Computed values

[LDA on r2SCAN+rVV10 geometries] a shorted capacitor of polar (Pca21) Hf0.5Zr0.5O2 (111) between Ru(0001) electrodes, 6 cation planes thick, ordered alloy, hcp Ru strained to fit the film, abrupt single-domain model, polarization counted from cubic fluorite, with 1/2 F added for each outermost cation at its top interface, polarized away from the top interface (remark: not checked against measurements; includes any change in the interface's reconstruction): energy change from the stoichiometric interface (relative to F2 at 0 K, uncorrected) = -3.28 eV per F added
[PBEsol on r2SCAN+rVV10 geometries] short-circuited metal-insulator-metal stack (metal: Al(111), insulator: wurtzite Al0.67Sc0.33N(0001)), 8 cation planes thick, ordered alloy with zigzag chains of the rarer cation, fcc Al strained to fit the film, abrupt single-domain model, with 1/3 F added for each outermost cation at its top interface, polarized away from the top interface (remark: not checked against measurements; an electrode reconstructed; an electrode reconstructed in the reference capacitor; includes any change in the interface's reconstruction): energy change from the stoichiometric interface (relative to F2 at 0 K, uncorrected) = -3.50 eV per F added